DFT results

Compound; Symmetry; Method; Remark; Energy of mixing from Hg2Zn3Se4Te and Hg2Zn3S4Te in the R3m structure [meV/atom]
ordered Hg₀.₄Zn₀.₆Se₀.₄S₀.₄Te₀.₂; #6; OFR2; doubtful: it includes the strain energy of another functional's geometry; 1.900
ordered Hg₀.₄Zn₀.₆Se₀.₆S₀.₂Te₀.₂; #6; r²SCAN; -; 1.815